Simulation summary

## CsKBrI (space group R3m), uniaxial strain ∥ [0001]: +2%
r2SCAN results
calculated E_g (direct): 4.330 eV